First-principles data

r²SCAN predicts that La2O (space group #123) has a colour CIELAB (L*) of 87, a colour CIELAB (a*) of -1, a colour CIELAB (b*) of 5 and a colour CIELAB (C*) of 5.

r²SCAN+rVV10 gives TaTe4 (space group #124) a colour CIELAB (L*) of 72, a colour CIELAB (a*) of -1, a colour CIELAB (b*) of 0.00 and a colour CIELAB (C*) of 1.

r²SCAN predicts that AuSbAs2 (space group #12) has a colour CIELAB (L*) of 83, a colour CIELAB (a*) of 0.00, a colour CIELAB (b*) of 2 and a colour CIELAB (C*) of 2.

r²SCAN+rVV10 gives SrSn6Bi2 (space group #12) a colour CIELAB (L*) of 86, a colour CIELAB (a*) of 1, a colour CIELAB (b*) of 0.00 and a colour CIELAB (C*) of 1.

r²SCAN predicts that ZrNiAl (space group #189) has a colour CIELAB (L*) of 80, a colour CIELAB (a*) of -2, a colour CIELAB (b*) of 2 and a colour CIELAB (C*) of 3.

r²SCAN gives Ni5Zn2Sn (space group #139) a colour CIELAB (L*) of 79, a colour CIELAB (a*) of 2, a colour CIELAB (b*) of 12 and a colour CIELAB (C*) of 13.

r²SCAN gives Y2NiPd (space group #11) a colour CIELAB (L*) of 79, a colour CIELAB (a*) of 2, a colour CIELAB (b*) of 2 and a colour CIELAB (C*) of 3.

r²SCAN predicts that Ti2TaMo2 (space group #166) has a colour CIELAB (L*) of 78, a colour CIELAB (a*) of 1, a colour CIELAB (b*) of 1 and a colour CIELAB (C*) of 1.